{"compound": "the reaction Ru(EtCp)(dmpd)* → Ru(dmpd)* + (EtCp)* on Ru(0001) precovered with 5.0 H per nm²", "system": "1.59 nm² cell, dmpd: 2,4-dimethylpentadienyl", "method": "RPBE//rev-vdW-DF2", "remark": "the search may have missed a lower arrangement of the layer; any barrier to entering the layer is left out; DFT didn't follow the whole path; the saddle is mainly another motion than the bond's breaking", "energy of the transition state relative to the gas-phase reactant [eV]": 2.04}
{"compound": "decomposition of surface-bound HCOOH to surface-bound CHOH and O on Mo(110) with 5.3 coadsorbed Br atoms per nm²", "system": "periodic surface cell of 1.12 square nanometres", "method": "rev-vdW-DF2", "remark": "this method missed its lab check on clean surfaces' barriers; the barrier may be too high, as the path starts above the reactants' lowest state; any barrier to entering the layer is left out", "energy of the transition state relative to the gas-phase reactant [eV]": -0.68}
{"compound": "reaction AlH2(acac)* → AlH(acac)* + H* on Ir(111)", "system": "acac: acetylacetonate", "method": "RPBE//rev-vdW-DF2", "energy of the transition state relative to the gas-phase reactant [eV]": -2.62}